Calculated properties

compound, functional, remark, result
O vacancy holding two H in amorphous Ga-Zn oxide (Ga:Zn = 5:1), DD-PBE0, a learned potential made the glass; not checked against measurements, standard deviation σ over sites of the smallest single-jump barrier from two H on metal atoms to molecular H2 in the 0 charge state 0.24 eV
one Cl atom replacing one O atom in amorphous Ga-Zn oxide (Ga:Zn atomic ratio 2:1), DD-PBE0, a learned potential made the glass; not checked against measurements; a lower hop is often missed; one hop doesn't show how mobile it is, "standard deviation over sites of the lowest single-hop barrier for Cl migration, charge +1 0.89 eV"
H interstitial in 5:1:3 (In:Ga:Zn) amorphous In-Ga-Zn oxide, DFT-r2SCAN, a learned potential made the glass; not checked against measurements, "std. dev. over sites of the lowest single-hop barrier for the proton to move to another O, charge +1 0.23 eV"
H at an O vacancy site in amorphous Sn Zn oxide with Sn and Zn in the atomic ratio 1:2, HSE06 (relaxed in HSE06), a learned potential made the glass; not checked against measurements, "site-to-site standard deviation of the minimum single-hop barrier from metal-bound H to a hydroxyl, q = +1 0.21 eV; standard deviation over sites of the lowest single-hop migration barrier for H moving between metal atoms, charge state +1 0.60 eV"
one F atom replacing one O atom in amorphous In-Ga oxide (In:Ga atomic ratio 3:1), DD-PBE0, a learned potential made the glass; not checked against measurements; a lower hop is often missed; one hop doesn't show how mobile it is, "standard deviation over sites of the lowest single-hop barrier for F migration, charge +1 0.54 eV"
Cl interstitial in 1:3:2 (In:Ga:Zn) amorphous In-Ga-Zn oxide, HSE06 (relaxed in HSE06), a learned potential made the glass; not checked against measurements; a lower hop is often missed; one hop doesn't show how mobile it is, "standard deviation over sites of the lowest single-hop barrier for Cl migration, charge -1 0.70 eV"
interstitial Cl in amorphous InGaZnO4 (cooling rate of 3 × 10¹² K/s), HSE06 (relaxed in HSE06), a learned potential made the glass; not checked against measurements; a lower hop is often missed; one hop doesn't show how mobile it is, "standard deviation over sites of the lowest single-hop barrier for Cl migration, charge -1 0.50 eV"
O vacancy holding two H in amorphous In-Zn oxide (In:Zn = 2:1), HSE06 (relaxed in HSE06), a learned potential made the glass; not checked against measurements; in r2SCAN it would probably ionise first at some sites, "standard deviation over sites of the lowest single-hop migration barrier for H moving between metal atoms, charge state 0 0.45 eV"
Cl_O defect in a-In-Ga-Zn-O with a cation ratio of In:Ga:Zn = 2:1:1, HISS, a learned potential made the glass; not checked against measurements; a lower hop is often missed; one hop doesn't show how mobile it is, "standard deviation over sites of the lowest single-hop barrier for Cl migration, charge +1 0.82 eV"
O interstitial in 3:1:2 (In:Ga:Zn) amorphous In-Ga-Zn oxide, DFT-r2SCAN, a learned potential made the glass; not checked against measurements; it may sooner change its charge at most sites; a lower hop is often missed, "standard deviation over sites of the lowest single-hop barrier (charge 0, the O-O bond passes to another pair of O) 0.21 eV"
oxygen vacancy (V_O) in amorphous indium gallium zinc oxide with In:Ga:Zn = 1:4:1, HISS, a learned potential made the glass; not checked against measurements, "σ over sites of the lowest single-hop barrier for vacancy migration, charge +2 0.32 eV"